Crystal & Space group & Theory & Result \\
\hline
Mg4Ag3Al & P4/mmm & r²SCAN & mean Bader charge (Mg) 1.55 e; mean Bader charge (Ag) -1.60 e; mean Bader charge (Al) -1.40 e \\
HfPt5Zn2 & I4/mmm & r²SCAN & mean Bader charge (Hf) 2.01 e; mean Bader charge (Pt) -0.66 e; mean Bader charge (Zn) 0.63 e \\
Ga$_{2}$PdLa$_{8}$ & C2/m & r²SCAN & mean Bader charge (La) 0.69 e; mean Bader charge (Pd) -1.97 e; mean Bader charge (Ga) -1.76 e \\
KBa4Bi3O & I4/mcm & r2SCAN+rVV10 & mean Bader charge (K) 0.72 e; mean Bader charge (Ba) 1.30 e; mean Bader charge (Bi) -1.49 e; mean Bader charge (O) -1.45 e \\
GaAgP$_{2}$O$_{7}$ & P2$_{1}$/c & r²SCAN & mean Bader charge (Ag) 0.77 e; mean Bader charge (Ga) 2.15 e; mean Bader charge (P) 3.89 e; mean Bader charge (O) -1.53 e \\
YScCu3 & Cmcm & r²SCAN & mean Bader charge (Y) 1.68 e; mean Bader charge (Sc) 1.48 e; mean Bader charge (Cu) -1.05 e \\
ZnAu$_{3}$Sc$_{2}$ & P$\bar{3}$m1 & r²SCAN & mean Bader charge (Sc) 1.67 e; mean Bader charge (Au) -1.23 e; mean Bader charge (Zn) 0.34 e \\
Tl$_{3}$Tm$_{5}$ & P6$_{3}$/mcm & r²SCAN & mean Bader charge (Tm) 1.27 e; mean Bader charge (Tl) -2.12 e \\
In$_{2}$YLa & Fm$\bar{3}$m & r²SCAN & mean Bader charge (La) 1.15 e; mean Bader charge (Y) 1.44 e; mean Bader charge (In) -1.29 e \\
HgFrAs & P6$_{3}$/mmc & r2SCAN+rVV10 & mean Bader charge (Fr) 0.74 e; mean Bader charge (Hg) -0.09 e; mean Bader charge (As) -0.65 e \\
tetragonal LiSrMgSn₂ & I4̄m2, no. 119 & r²SCAN & mean Bader charge (Li) 0.85 e; mean Bader charge (Sr) 1.40 e; mean Bader charge (Mg) 1.43 e; mean Bader charge (Sn) -1.84 e \\
CaNi2Sn2 & C2/m & r²SCAN & mean Bader charge (Ca) 1.43 e; mean Bader charge (Ni) -0.58 e; mean Bader charge (Sn) -0.13 e \\
CsSeO$_{3}$F & P2$_{1}$/c & r²SCAN & mean Bader charge (Cs) 0.94 e; mean Bader charge (Se) 2.95 e; mean Bader charge (O) -1.08 e; mean Bader charge (F) -0.66 e \\
Re$_{2}$K$_{3}$OBr$_{10}$ & I422 & r2SCAN+rVV10 & mean Bader charge (K) 0.86 e; mean Bader charge (Re) 1.75 e; mean Bader charge (O) -0.89 e; mean Bader charge (Br) -0.52 e \\
PtNi & P1 & r²SCAN & mean Bader charge (Ni) 0.35 e; mean Bader charge (Pt) -0.35 e \\
Ir$_{2}$Sr$_{3}$H$_{12}$ & P$\bar{3}$m1 & r²SCAN & mean Bader charge (Sr) 1.57 e; mean Bader charge (Ir) -0.02 e; mean Bader charge (H) -0.39 e \\
ZnTa2O6 & Imm2 & r²SCAN & mean Bader charge (Zn) 1.37 e; mean Bader charge (Ta) 3.06 e; mean Bader charge (O) -1.25 e \\
GaFe$_{14}$Mo & Cmmm & r²SCAN & mean Bader charge (Mo) 0.23 e; mean Bader charge (Fe) -0.01 e; mean Bader charge (Ga) -0.14 e \\
NiCo2Te4 & C2/m & r²SCAN & mean Bader charge (Ni) 0.18 e; mean Bader charge (Co) 0.15 e; mean Bader charge (Te) -0.12 e \\
Ca$_{2}$Mn$_{2}$Si$_{4}$O$_{11}$(OH)$_{4}$·2H$_{2}$O & C2 & r2SCAN+U & mean Bader charge (Ca) 1.67 e; mean Bader charge (Mn) 1.90 e; mean Bader charge (H) 0.62 e; mean Bader charge (Si) 3.32 e; mean Bader charge (O) -1.49 e \\
V$_{3}$NbMn$_{2}$O$_{12}$ & P1 & r2SCAN+U & mean Bader charge (Mn) 1.66 e; mean Bader charge (Nb) 2.82 e; mean Bader charge (V) 2.34 e; mean Bader charge (O) -1.10 e \\
GaLaTe$_{2}$ & P2$_{1}$/m & r2SCAN+rVV10 & mean Bader charge (La) 1.65 e; mean Bader charge (Ga) 0.28 e; mean Bader charge (Te) -0.97 e \\
BaMoP$_{2}$O$_{8}$ & P$\bar{3}$ & r2SCAN+U & mean Bader charge (Ba) 1.71 e; mean Bader charge (Mo) 2.52 e; mean Bader charge (P) 3.88 e; mean Bader charge (O) -1.50 e \\
Bi$_{2}$BaF$_{8}$ & C2/m & r²SCAN & mean Bader charge (Ba) 1.76 e; mean Bader charge (Bi) 2.28 e; mean Bader charge (F) -0.79 e \\